Computed values

| Compound | Symmetry | Case | Theory | Remark | Result |
|---|---|---|---|---|---|
| 4H-carborundum | - | Sc-vacancy pair (Sc_{Si}–Va_{C}), on a hexagonal C lattice site and a quasi-cubic Si lattice site, total spin moment 0 μB in the -1 charge state and 1 μB in the -2 charge state | HSE06 | the spin is unsure; a lower electronic state was found; such energies were too low in their lab check | vertical photoionization energy (electron release from charge -2) 0.93 eV; vertical emission energy if radiative (hole capture at charge -2) 2.22 eV |
| α-aluminium oxide | No. 167 | interstitial Ni, M_tot = 1 μ_B at q = +1, M_tot = 0 μ_B at q = 0 | HSE06 | such energies were too low in their lab check | vertical photoionization energy (electron release from charge 0) 4.22 eV; vertical emission energy if radiative (hole capture at charge 0) 3.90 eV |